DFT results

formula, method, remark, segregation energy relative to the same defect in bulk IrAl (negative = favourable) [eV]
diffusion of the interstitial N along the Σ3 (111)[1-10] symmetric tilt grain boundary in CsCl-type IrAl, PBEsol, not checked against measurements, -2.35